Simulation summary

delafossite CuGaO$_2$ [No. 166], $\mathrm{Mo_{Ga}}$ center, 25% Mo by r2SCAN (remark: doubtful: two programs disagree under PBEsol) → maximum local spin moment 2.484 μ_B
Fe11Si5 [Pm-3m], Co substituting for Fe (next to 3 Fe and 5 Si), 1 in 22 by PBEsol → electronic density of states near the Fermi level (within about 0.4 eV) 0.757 states/eV per atom, spin polarization near E$_F$ 37.39 %, total spin moment m$_s$ of the cell 25.34 μ_B, maximum local spin moment 2.597 μ_B
γ-Ba$_4$O$_9$Ta$_2$ [No. 176], $\mathrm{Br_{O}}$ center (4-fold site), 1 in 18 by r2SCAN → substitution energy E$_{sub}$ 3.2 eV
tetragonal As$_2$Ni$_4$SbSr [No. 123] by PBEsol → electronic density of states near the Fermi level (within about 0.4 eV) 0.779 states/eV per atom
orthorhombic niobium palladium silicide NbPdSi [No. 62], $\mathrm{Au_{Pd}}$ center, 1 in 8 by r²SCAN+SOC → electronic density of states near the Fermi level (within about 0.4 eV) 0.516 states/eV per atom
trigonal gold gallium antimonide Au$_4$Ga$_3$Sb$_3$ [No. 156], $\mathrm{Zn_{Au}}$ center (site 3 of 4), 1 in 12 by MACE-MPA-0 (machine-learned potential) → substitution energy E$_{sub}$ 0.5 eV
tetragonal Mn-Pd-Au compound MnPd$_{12}$Au$_3$ [No. 123] by r2SCAN → electronic density of states near the Fermi level (within about 0.4 eV) 1.011 states/eV per atom, maximum local spin moment 4.271 μ_B
triclinic Br$_3$ILiMnNa [No. 1] by PBEsol → ΔH$_f$ -1.2 eV atom⁻¹
orthorhombic ordered SnSe$_{0.5}$Te$_{0.5}$ [No. 26] by PBEsol → Voigt–Reuss–Hill shear modulus 18.96 GPa, polycrystalline Young's modulus (Hill) 47.52 GPa, VRH Poisson's ratio 0.253, longitudinal wave speed c$_L$ in a polycrystal 2.989 km s⁻¹, transverse sound velocity v$_t$ of the polycrystalline aggregate 1.718 km s⁻¹, Debye temperature (elastic) 185.5 K
orthorhombic Ta-Au compound Ta$_2$Au [No. 69], $\mathrm{Zr_{Ta}}$ center, 5.56% Zr by HSE03 → electronic density of states near the Fermi level (within about 0.4 eV) 0.576 states/eV per atom
tetragonal BrK$_3$O [No. 127], (100) surface plane, 7.3 Å film by r²SCAN+D3(BJ)-ATM → computed bandgap 1.3 eV
RhSbS3, Ni substituting for Rh in a sheet, 1 in 8 by PBEsol (remark: doubtful: the moment doesn't fit the electron count, so bands are partly filled on this k-mesh) → total spin moment m$_s$ of the cell 1.5 μ_B, maximum local spin moment 0.906 μ_B
CaZr2TeO8 [Cmmm], S substituting for O (next to 1 Ca, 1 Te and 1 Zr), 1 in 16 by DD-RSH-CAM → computed largest gap near E$_F$ 4.362 eV, computed ε(lowest unoccupied) − ε(highest occupied) 4.362 eV
squaric acid (C$_2$HO$_2$), $\mathrm{Br_{O}}$ center (site 4 of 4), 1 in 16 by vdW-DF → computed largest gap near E$_F$ 2.043 eV, computed ε(lowest unoccupied) − ε(highest occupied) 0.573 eV
ErCrO3 [Pnma] by HSE06 → magnetization M 1.2 μB/atom
hexagonal Hf-Rh-In compound Hf$_3$Rh$_2$In$_3$ [No. 189], $\mathrm{Ir_{Rh}}$ center, 1 in 6 by HSE06 → substitution energy E$_{sub}$ -0.1 eV